| Crystal | Case | Functional | Remark | Shortest Pt-Ta bond length between adsorbate and surface [Å] |
|---|---|---|---|---|
| Pt(MeCp)Me3 adsorbed on bare cubic TaN(100), distorted | undissociated, 0.65 molecules/nm² | vdW-DF2 | partly dissociated, with a bond stretched by over 18%; the thin slab distorts; the surface is metastable, as it has a lower form | 2.71 |